First-principles data

Compound, Space group, Functional, Compression modulus [GPa]
KHgF3 (potassium mercury fluoride), "Pm-3m, cubic", DFT (r2SCAN), 60